{"compound": "CoHf₃O₄F₆", "space_group": "No. 225", "method": "r²SCAN", "net moment [μB/atom]": 0.00}
{"compound": "rhodochrosite (MnCO3)", "space_group": "R-3c", "method": "SCAN", "remark": "not the ground state", "net moment [μB/atom]": 1.00}